According to PET-OMat-S (machine-learned potential), NiZrGeAs in P4/nmm (+1.5% shear strain between [110] and [001]) has an energy relative to the unstrained cell of 0.974 meV/atom and a shear stress of 1.286 GPa.
According to PET-OMat-S (machine-learned potential), the potassium zinc cadmium hydride K₆ZnCdH₁₀ in I-42m (ε_biax = -1% in the (001) plane) has an energy relative to the unstrained cell of 0.325 meV/atom and a mean in-plane stress, positive in tension of -0.284 GPa.
At the r2SCAN level, GeSnTe₂ in P4/mmm (+4.5% shear, axes [001] and [110]) shows an energy relative to the unstrained cell of 4.351 meV/atom and a shear stress of 1.044 GPa.
According to MACE-MPA-0 (machine-learned potential), Mg₃Pd₄Ga₂ intermetallic in P-3m1 ((0001) biaxial strain, ε∥ = +2.4%, ε⊥ = 0) has an energy relative to the unstrained cell of 13.07 meV/atom and a mean in-plane stress, positive in tension of 5.125 GPa.
According to r2SCAN, bixbyite In2O3 in Ia-3 (-0.75% biaxial strain in the (111) plane) has an energy relative to the unstrained cell of 1.358 meV/atom and a mean in-plane stress, positive in tension of -1.971 GPa.
According to PET-OMAD-S (machine-learned potential), 2H-LiTaS₂ (uniaxial [1-100] strain of -1.5%) has an energy relative to the unstrained cell of 1.855 meV/atom and a uniaxial stress, positive in tension of -2.547 GPa.
At the PET-OMat-S (machine-learned potential) level, CoPtCu₅ intermetallic in Cm (ε_biax = -1% in the (001) plane) shows an energy relative to the unstrained cell of 1.876 meV/atom and a mean in-plane stress, positive in tension of -2.426 GPa.
According to r2SCAN, FeCu₁₂In₃ intermetallic in P4/mmm (uniaxial [100] strain of +3%) (remark: doubtful) has an energy relative to the unstrained cell of 1.373 meV/atom.
According to PET-MAD-S 1.6 (machine-learned potential), the tungsten cobalt silicide WCo₃Si₅ in I-4m2 ((001) biaxial strain, ε∥ = +1.6%, ε⊥ = 0) has an energy relative to the unstrained cell of 7.984 meV/atom and a mean in-plane stress, positive in tension of 5.846 GPa.
At the MACE-MPA-0 (machine-learned potential) level, HfTiVTa₂C₅ in Pm ((001) biaxial strain, ε∥ = +2.4%, ε⊥ = 0) shows an energy relative to the unstrained cell of 26.10 meV/atom and a mean in-plane stress, positive in tension of 15.23 GPa.
At the PBEsol level, Hf₂ZrVMn₂Si₄ in Cm (uniaxial ε_[010] = +2.4%, ε⊥ = 0) shows an energy relative to the unstrained cell of 6.652 meV/atom and a uniaxial stress, positive in tension of 5.784 GPa.
According to r2SCAN, β-tungstia in Pbcn (ε_biax = -2% in the (001) plane) has an energy relative to the unstrained cell of 2.018 meV/atom and a mean in-plane stress, positive in tension of -1.231 GPa.
At the PET-MAD-S 1.6 (machine-learned potential) level, Sn₂Te₂Se in Cmc2₁ (uniaxial [100] strain of -0.75%) shows an energy relative to the unstrained cell of 0.215 meV/atom and a uniaxial stress, positive in tension of -0.293 GPa.
At the PET-MAD-S 1.6 (machine-learned potential) level, the lanthanum copper oxide La₂Cu₂O₅ in Pbam ((100) biaxial strain, ε∥ = +1.6%, ε⊥ = 0) shows an energy relative to the unstrained cell of 5.284 meV/atom and a mean in-plane stress, positive in tension of 4.160 GPa.
According to r2SCAN, HfZrIr₂Co₂In₂ in P-4m2 (ε_biax = -2.4% in the (001) plane) (remark: doubtful) has an energy relative to the unstrained cell of 12.99 meV/atom.
At the r2SCAN+D3(BJ) level, Sb₄Te₃ in R-3m (ε_biax = -0.75% in the (0001) plane) shows an energy relative to the unstrained cell of 0.872 meV/atom and a mean in-plane stress, positive in tension of -0.586 GPa.
At the PBEsol level, Ca₄GeTe₂S₃ in C2 (uniaxial ε_[100] = -2.4%, ε⊥ = 0) shows an energy relative to the unstrained cell of 4.921 meV/atom and a uniaxial stress, positive in tension of -2.644 GPa.
According to PBEsol, Cd₅HgS₃TeSe₂ in Cm (ε_biax = -1.6% in the (001) plane) has an energy relative to the unstrained cell of 3.174 meV/atom and a mean in-plane stress, positive in tension of -1.066 GPa.
According to MACE-MPA-0 (machine-learned potential), the barium chromium sulfide BaCrS₂ in P4/nmm (ε_biax = -1.5% in the (001) plane) has an energy relative to the unstrained cell of 4.472 meV/atom and a mean in-plane stress, positive in tension of -1.991 GPa.
At the PET-MAD-S 1.6 (machine-learned potential) level, the tungsten molybdenum oxide W₃MoO₁₂ in Pmmm (ε_biax = -0.8% in the (010) plane) shows an energy relative to the unstrained cell of 2.302 meV/atom and a mean in-plane stress, positive in tension of -3.366 GPa.
According to Stillinger-Weber (force field), the mercury zinc sulfide Hg₃Zn₂S₅ in I-4m2 (uniaxial ε_[001] = +1%, ε⊥ = 0) has an energy relative to the unstrained cell of 0.677 meV/atom and a uniaxial stress, positive in tension of 0.936 GPa.
According to r2SCAN, zinc metasilicate ilmenite (uniaxial ε_[0001] = +3.6%, ε⊥ = 0) has an energy relative to the unstrained cell of 10.49 meV/atom and a uniaxial stress, positive in tension of 10.15 GPa.
At the MACE-MPA-0 (machine-learned potential) level, the barium gallium germanide Ba₃Ga₂Ge₂ in Immm (ε_biax = -2.4% in the (001) plane) shows an energy relative to the unstrained cell of 7.780 meV/atom and a mean in-plane stress, positive in tension of -1.691 GPa.
According to rigid-ion Morse (force field), the magnesium zinc oxide MgZnO₂ in P3m1 (uniaxial [11-20] strain of -3%) has an energy relative to the unstrained cell of 3.294 meV/atom and a uniaxial stress, positive in tension of -3.048 GPa.